Simulation summary

The reaction [C5H9O2]* + HfCl4 → Cl* + [C5H9O2]HfCl3* at a full inhibitor layer of pivalic acid (bound by tBuCOOH + OH* → C5H9O2* + H2O; 3.3 per nm²) on a-HfO₂ slab with 6.7 surface OH per nm² (slab cell with a surface area of 1.19 nm²) was studied in rev-vdW-DF2//r2SCAN+rVV10 (remark: not checked against measurements; one patch of a glass that a learned potential made), where its reaction energy with the products still adsorbed, referenced to the separated reactants equals -0.98 eV.